DFT results

- Ga2CrO5 (C2/m): r²SCAN+U cell volume per atom 10.1 Å³/atom
- Ge2IrO6 (C2/c): r2SCAN cell volume per atom 12.4 Å³/atom